PBEsol ΔSCF on r²SCAN+rVV10 geometries predicts that a C atom (in C4H12N, which has no bond to the surface; bonded to 2 H, N and C; one of 2 alike) of reacted HNEt2 (turned into C4H12N (with H from the slab, with no bond to the surface)) on a-SiO2 (4.1 OH/nm²) (adsorbed at a surface density of 0.69 × 10¹⁴ per cm²) (remark: not checked against measurements; one small patch, and a learned potential made the glass; the surface is metastable, as it has a lower form; other products may be lower) has a core-level C 1s binding-energy shift (relative to C bonded to 2 H, N and C in gaseous HNEt2) of 0.89 eV.